Computed values

1. amorphous In-Ga-Zn-O (In:Ga:Zn = 1:4:1), O atom (bonded to 2 In and 1 Ga; 3.94 Å from the defect) at an O vacancy holding two H (charge 0; as two H on metals; the missing O was bonded to 1 In, 1 Ga and 1 Zn; nearest metals Zn at 2.1 Å, Ga at 2.2 Å, In at 2.6 Å, Ga at 2.8 Å and Zn at 3.1 Å): DFT (r2SCAN) (remark: such values missed their lab check; a learned potential made the glass) quadrupole coupling C_Q of ¹⁷O 5.54 MHz, field-gradient asymmetry η 0.44
2. rhombohedral perovskite LaAlO3, vacancy–Ca defect pair (V_O–Ca_La), in its lowest form at each charge: hybrid DFT (HSE06) (remark: rough, as the host's stress is far from linear; the supercell may bias an open shell's anisotropy; not checked against measurements) slope of the formation energy with tensile biaxial strain in the (001) plane (charge 0) 55 meV/%, slope of the formation energy with tensile strain under uniaxial stress along [100] (charge 0, minimum over orientations) -10 meV/%, slope of the formation energy with tensile strain under uniaxial stress along [100] (charge 0, maximum over orientations) 23 meV/%
3. splitting of chemisorbed CH3N(CH3)CH2CH2 into adsorbed CH3N(CH3)CHCH2 and a hydrogen adatom on Al-terminated Ni2Al3(10-11): r2SCAN+rVV10//rev-vdW-DF2 (remark: not checked against measurements) reaction energy (each species adsorbed separately) -0.05 eV
4. amorphous In-Ga-Zn-O (In:Ga:Zn = 1:1:2), Ga atom (bonded to 4 O; 3.91 Å from the defect) at an O vacancy with one H 2.1 Å away (charge -1; as H on metal; the missing O was bonded to 1 Ga and 3 Zn; the metals nearest to the vacant site are Ga at 1.5 Å, Zn at 1.7 Å, Zn at 1.8 Å, Zn at 2.0 Å and Zn at 3.3 Å): DFT (r2SCAN) (remark: not checked against measurements; a learned potential made the glass; it may ionize in a larger cell; metals trap two of the electrons, and in HSE06 such forms are almost never as stable as charge +1; without the cell's charged background, about 0.2 eV higher per unit of positive charge; with the core hole its sign may differ) initial-state Ga 1s binding-energy shift (relative to its element's mean in the defect-free film) -0.15 eV, initial-state Ga 1s binding-energy shift (relative to the same atom without the defect) 0.02 eV